{"compound": "CoHfSi", "space_group": "No. 62", "system": "(010)-oriented surface, thickness t = 5.7 Å", "method": "HSE06 hybrid DFT", "remark": "doubtful: it includes the strain energy of another functional's geometry", "surface energy [J/m2]": 2.60}
{"compound": "ErMn2Ge2", "space_group": "I4/mmm", "system": "(100) surface, 7.8 Å film", "method": "r2SCAN meta-GGA", "remark": "doubtful: the cell isn't fully relaxed", "surface energy [J/m2]": 1.26}
{"compound": "PbSr₄Se₅", "space_group": "No. 87", "system": "(100)-oriented surface, thickness t = 19.6 Å", "method": "r2SCAN meta-GGA", "surface energy [J/m2]": 0.50}
{"compound": "Cd3S2Se", "space_group": "P63mc", "system": "(10-10) surface, 7.3 Å film", "method": "HSE06 hybrid DFT", "surface energy [J/m2]": 0.32}
{"compound": "GaRh₂La₂", "space_group": "No. 64", "system": "(110)-oriented surface, thickness t = 5.1 Å", "method": "PET-OMat-S (machine-learned potential)", "surface energy [J/m2]": 0.93}
{"compound": "Al₃CuY₃Ge₂", "space_group": "No. 189", "system": "(101̄0)-oriented surface, thickness t = 12.0 Å", "method": "DFT-LDA", "remark": "doubtful: it includes the strain energy of another functional's geometry", "surface energy [J/m2]": 1.38}
{"compound": "SnHgSr", "space_group": "No. 186", "system": "(112̄0)-oriented surface, thickness t = 9.8 Å", "method": "GGA-PBEsol", "surface energy [J/m2]": 0.77}
{"compound": "Ga₂Fe₃", "space_group": "No. 166", "system": "(101̄1)-oriented surface, thickness t = 16.7 Å", "method": "MACE-MPA-0 (machine-learned potential)", "surface energy [J/m2]": 1.42}